First-principles data

rev-vdW-DF2//r2SCAN+rVV10 run on hydrogen-passivated germanium (001) surface with 2×1 periodicity, neutral Al atom on Ge's site, slab model with a 1.28 nm² lateral cell (remark: r2SCAN+rVV10 missed its lab check) finished: segregation energy from the ninth atomic layer to the sixth atomic layer (negative if favourable) = 0.01 eV, segregation energy from the ninth atomic layer to the top atomic layer, with that site's H gone to the gas as ½ H2 (negative if favourable) = 0.43 eV